DFT results

Calculations on CoGePtSi (space group P2$_1$) with PET-OMat-S (machine-learned potential) yield a G$_H$ of 47.78 GPa, a Hill-averaged Young's modulus of 130.1 GPa, a ν$_H$ of 0.361, a speed of sound (longitudinal, polycrystalline) of 4.541 km s⁻¹, a transverse sound velocity v$_t$ of the polycrystalline aggregate of 2.116 km s⁻¹ and an elastic Debye temperature θ$_D$ of 295.7 K.
Calculations on the (11$\bar{2}$0) IrRu surface (space group R$\bar{3}$m) (4.1 Å film) with revPBE (remark: doubtful: it includes the strain energy of another functional's geometry) yield a surface formation energy of 2.65 J/m^2.
With DFT (PBE), we obtain for the (100) CoNiSi$_2$Ti surface (space group I$\bar{4}$m2) (3.6 Å film) (remark: doubtful: it includes the strain energy of another functional's geometry) a surface formation energy of 2.06 J/m^2.
Calculations on a neutral missing germanium atom in tantalum digermanide (space group P3$_2$12) (27-atom cell, Ge-rich) with DFT (PBEsol) yield a ΔE$_f$ of 1.52 eV.